First-principles data

HSE06 predicts that gallium replacing yttrium in YAl3N4 (Cm, #8) (an ordered alloy) (remark: a charge may not be stable; the host's gap may be too narrow) has a (+/0) CTL above the VBM of 0.30 eV and a (+/0) CTL below the CBM of 3.44 eV.

HSE06 gives S on F's site in α-AlF3 (R-3c) (remark: the host's gap may be too narrow; not checked against measurements) a (+/0) CTL above the VBM of 3.90 eV, a (+/0) CTL below the CBM of 6.63 eV, a (0/-) CTL above the VBM of 6.40 eV and a (0/-) CTL below the CBM of 4.14 eV.

DD-RSH-CAM + a hydrogenic model with r²SCAN's band mass gives arsenic replacing indium in InN (remark: an unsure finite-size correction; this method missed its lab check) a (2+/+) CTL above the VBM of 0.66 eV, a (2+/+) CTL below the CBM of 0.02 eV, a (+/0) CTL above the VBM of 0.68 eV and a (+/0) CTL below the CBM of 0.00 eV.

HSE06 gives rhodium replacing indium in bixbyite In2O3 (Ia-3, #206) (in its lowest form at each charge) (remark: not checked against measurements) a (+/0) CTL above the VBM of 1.39 eV, a d(ET − EV)/dp, +1/0 level of 0 meV/GPa and a pressure coefficient of the (+1/0) transition level relative to the conduction band, as depth below the CBM of 37 meV/GPa.

HSE06 gives Sn-site Ge in free-standing SnO single layer (remark: the defect holds the carrier little better than the perfect sheet does; an unsure charge correction; such values missed their lab check) a (-/2-) CTL above the VBM of 3.75 eV, a (-/2-) CTL below the CBM of 0.24 eV and an ε(-1/-2) vs. vacuum of -2.35 eV.

DD-r²SCAN predicts that a vacancy on the nitrogen sublattice in GaN (in its lowest form at each charge) (remark: not checked against measurements) has a (3+/+) CTL above the VBM of 0.52 eV, a d(ET − EV)/dp, +3/+1 level of -40 meV/GPa and a pressure coefficient of the (+3/+1) transition level relative to the conduction band, as depth below the CBM of 78 meV/GPa.

HSE06 predicts that freestanding 2H-WS2 (monolayer, 2% biaxial tensile strain) with one S interstitial inside the sheet (remark: the carrier is lower when delocalised; the same atoms are lower as another defect; one charge is never the lowest in HSE06 (negative U); such values missed their lab check) has a (0/-) CTL above the VBM of 2.38 eV, a (0/-) CTL below the CBM of -0.51 eV and an ε(0/-1) vs. vacuum of -3.64 eV.

dielectric-dependent range-separated hybrid r²SCAN gives N on Sb's site in free-standing monolayer antimonene (buckled honeycomb) (remark: such values missed their lab check) a (+/0) CTL above the VBM of -0.11 eV, a (+/0) CTL below the CBM of 2.64 eV and an ε(+1/0) vs. vacuum of -5.74 eV.